DFT results

According to HSE06, SrTcF6 (space group R-3) has a computed band gap of 4.33 eV.

According to HSE06, BiNiSe (space group P213) has a computed band gap of 0.00 eV.

At the HSE06 level, NiO2 (space group P63/mmc) shows a computed band gap of 2.71 eV.

At the HSE06 level, Na2MnSiO4 (space group Pc) shows a computed band gap of 4.02 eV.

According to HSE06, K2PaF6 (space group P42/mnm) has a computed band gap of 3.16 eV.

At the HSE06 level, C10H12I4N2Pb (space group P21/c) shows a computed band gap of 2.65 eV.

At the r2SCAN level, V2Ni3Ga (space group Cmmm) shows a computed band gap of 0.00 eV.

According to r2SCAN, Li3US4 (space group P2/c) has a computed band gap of 1.19 eV.

According to HSE06, Na2Zn2Si2O7 (space group Ama2) has a computed band gap of 5.31 eV.

At the HSE06 level, Na6VF8 (space group Fm-3m) shows a computed band gap of 3.13 eV.

According to HSE06, KBa2PaO5 (space group Immm) has a computed band gap of 4.34 eV.

According to r2SCAN, CaLaRu2Sn2 (space group P4mm) has a computed band gap of 0.00 eV.